rhombohedral lanthanum aluminate, Si_i diffusion, path: the lowest for long-range travel, charge +4 by DFT (PBEsol) (remark: rough, as the host's stress is far from linear; depends on the cell's size; a rival form or path lies close; not checked against measurements) -> ΔVm (> 0 if the migration barrier rises under compression) 5.7 Å^3, strain derivative of the migration barrier for biaxial strain in the (001) plane (tensile positive) 112 meV/%, (∂Em/∂ε)_min over orientations, uniaxial stress along [100], tension positive -124 meV/%, largest (most positive) strain coefficient of the migration energy among orientations, under uniaxial tension along [100] 85 meV/%
α-cristobalite SiO2(101) with 4.9 Si-H per nm², O atom (in HO2; bonded to H and O; donating an H bond to O) of reacted O3 (split into OH (with H from the slab, on Si) and HO2 (with H from the slab, on Si)), coverage 0.61 per nm² by r2SCAN ΔSCF on r2SCAN+rVV10 geometries (remark: not checked against measurements; other products may be lower) -> initial-state part of the O 1s shift (relative to O bonded to 2 O in gaseous O3) -6.46 eV
MoO2(acac)2/H2 thermal ALD process for Mo on Mo(111), doses: 10 Pa for 2 s then 100 Pa for 10 s, with 5 s purges, acac: acetylacetonate by a mean-field microkinetic model on optB88-vdW//rev-vdW-DF2 (worse than guessing on published processes) (remark: this model missed its lab check; the precursor already loosens a ligand as it lands; the model has no sink for the precursor's carbon, so any that stays limits growth; no growth of Mo, with solid MoC favoured; that may be false, as this functional puts deposition too far uphill) -> net areal density of Mo atoms added per cycle at 300 °C 0.00 atoms/nm²
amorphous Ga-Zn oxide (Ga:Zn = 1:5), O atom (bonded to 2 Ga and 2 Zn; to 1 Ga and 2 Zn without the defect; 2.68 Å from the defect) at an O vacancy holding two H (charge 0; as two H on metals; the missing O was bonded to 4 Zn; nearest metals Zn at 2.0 Å, Zn at 2.1 Å, Zn at 2.4 Å, Zn at 2.8 Å and Zn at 2.9 Å) by r2SCAN meta-GGA (remark: not checked against measurements; a learned potential made the glass; includes a lasting rearrangement of the glass; with the core hole its sign may differ) -> initial-state O 1s core-level binding energy shift relative to the O average in the defect-free film 0.27 eV, initial-state ΔBE(O 1s) vs. the same atom without the defect 0.52 eV